{"formula": "WVC2", "sg": "Pmm2, no. 25", "xc": "r2SCAN", "average volume per atom [A^3/atom]": 9.9}
{"formula": "NiRuTi2Si2", "sg": "R-3m, no. 166", "xc": "LDA", "N(E) within ~0.2 eV of E_F [states/eV per atom]": 0.596}
{"formula": "In2Ga2SSe3", "sg": "P3m1", "case": "+2.4% biaxial strain in the (0001) plane", "xc": "PBE+D3(BJ)", "(0001) out-of-plane strain [%]": -1.508}
{"formula": "Be2LiSiGe", "sg": "P4/nmm, no. 129", "case": "biaxial ε_∥ = -1.5%, (001) plane", "xc": "PBE", "(001) out-of-plane strain [%]": 0.459}
{"formula": "CoCdBr4", "case": "atomically thin sheet, in-plane strain: +2%, biaxial", "xc": "r2SCAN", "electron affinity (EA) [eV]": 5.30}
{"formula": "wurtzite CdS", "sg": "P63mc", "xc": "GW (G0W0@PBE)", "computed minimum direct energy gap [eV]": 1.889, "lab value": "band gap = 2.4 eV (greenockite)"}
{"formula": "ordered Zr0.5Ti0.5H2", "sg": "C2/m, no. 12", "case": "biaxial ε_∥ = -3%, (001) plane", "xc": "PBE", "total density of states (TDOS) at E_F [states/eV per atom]": 0.308, "E_strained − E_unstrained [meV per atom]": 5.281, "mean in-plane stress σ_∥ (positive = tensile) [GPa]": -3.617}
{"formula": "Mn2Sc2Ca4O11", "sg": "P4/mmm, no. 123", "case": "in the Ca4Al2Mn2O11 lattice", "xc": "r2SCAN", "largest atomic spin magnetic moment [μB]": 2.326}
{"formula": "InAl3As3Sb", "sg": "Ima2", "xc": "PBE", "m_h* (harmonic average over directions) [m_e]": 0.204}
{"formula": "Hf2CN", "sg": "R-3m, no. 166", "xc": "PBE", "average volume per atom [A^3/atom]": 12.2}
{"formula": "PbWS2Se2", "sg": "P2/m", "xc": "r2SCAN+rVV10", "remark": "doubtful", "N(E) within ~0.2 eV of E_F [states/eV per atom]": 0.281}
{"formula": "Sr2HfTiO6", "sg": "P4/mmm", "case": "at 8 GPa", "xc": "LDA", "average volume per atom [A^3/atom]": 12.0}
{"formula": "Sn2Zr2SSe7", "case": "atomically thin sheet", "xc": "PBEsol", "N(E) within ~0.2 eV of E_F [states/eV per atom]": 0.195}
{"formula": "Pb6S5Se", "sg": "P-3m1, no. 164", "xc": "revPBE", "remark": "doubtful", "m_h* (harmonic average over directions) [m_e]": 0.152}
{"formula": "SnZrPb2O6", "sg": "R3m, no. 160", "case": "uniaxial [0001] strain of -2.25%, laterally clamped", "xc": "PBE", "mean distance to the closest neighbouring atom [Å]": 2.134, "minimum first-shell distance around Sn [Å]": 2.043, "longest center-to-vertex distance in the Sn coordination polyhedron [Å]": 2.112}
{"formula": "Tl3Na", "sg": "Pm-3m, no. 221", "xc": "PBEsol", "lowest zone-center optical phonon frequency (negative if imaginary) [1/cm]": 43.78}
{"formula": "Ru2Rh", "sg": "C2/c", "case": "+1.2% uniaxial strain along [001]", "xc": "r2SCAN", "N(E) within ~0.2 eV of E_F [states/eV per atom]": 0.857, "E_strained − E_unstrained [meV per atom]": 2.201, "longitudinal stress in uniaxial tension (+) or compression (−) [GPa]": 4.611}
{"formula": "GaNaTe2", "sg": "P4/mmm, no. 123", "xc": "MACE-MPA-0 (machine-learned potential)", "heat of formation [eV/atom]": -0.32}
{"formula": "ordered Ga1.5Al0.5O3", "sg": "R3, no. 146", "case": "+3.6% strain applied along the [11-20] axis", "xc": "SevenNet-l3i5 (machine-learned potential)", "average volume per atom [A^3/atom]": 9.9}
{"formula": "Na6Cl5Br", "sg": "Cmmm, no. 65", "xc": "r2SCAN", "m_e* [m_e]": 0.40}
{"formula": "Si4N4Cl3Br", "case": "sheet", "xc": "PBE", "remark": "doubtful", "electron affinity (EA) [eV]": 3.54}
{"formula": "MoWSSe3", "sg": "P3m1, no. 156", "xc": "LDA", "average volume per atom [A^3/atom]": 18.9}
{"formula": "TaNbN2", "sg": "P3m1", "xc": "PET-OMAD-S (machine-learned potential)", "remark": "without LO-TO splitting", "highest-frequency Γ mode without LO–TO splitting [1/cm]": 624}
{"formula": "Ni2FeMn", "sg": "Pmmm, no. 47", "case": "biaxial ε_∥ = +1%, (001) plane", "xc": "MEAM (force field)", "average volume per atom [A^3/atom]": 11.7}